Nd2USe5 (Pnma) was studied in r2SCAN+rVV10, where its B/G ratio equals 1.93, its longitudinal elastic wave velocity (v_l) equals 3.95 km/s, its v_t equals 2.19 km/s, its mean sound velocity v_m equals 2.43 km/s, its Debye temperature equals 246 K and its minimal lattice thermal conductivity (k_min) equals 0.53 W/(m·K). Within r²SCAN, VFeRhZn (F-43m) (remark: metallic, and in good metals electrons carry most of the heat) is found to have a B/G ratio of 2.54, a longitudinal elastic wave velocity (v_l) of 5.50 km/s, a v_t of 2.79 km/s, a mean sound velocity v_m of 3.13 km/s, a Debye temperature of 399 K and a minimal lattice thermal conductivity (k_min) of 1.1 W/(m·K). CoRuP2 (P21/m) was studied in r²SCAN (remark: metallic, and in good metals electrons carry most of the heat), where its B/G ratio equals 1.93, its longitudinal elastic wave velocity (v_l) equals 6.92 km/s, its v_t equals 3.83 km/s, its mean sound velocity v_m equals 4.27 km/s, its Debye temperature equals 547 K and its minimal lattice thermal conductivity (k_min) equals 1.5 W/(m·K). La2TaIr3 (R-3m) was studied in r²SCAN (remark: metallic, and in good metals electrons carry most of the heat), where its B/G ratio equals 2.68, its longitudinal elastic wave velocity (v_l) equals 4.11 km/s, its v_t equals 2.05 km/s, its mean sound velocity v_m equals 2.30 km/s, its Debye temperature equals 252 K and its minimal lattice thermal conductivity (k_min) equals 0.62 W/(m·K).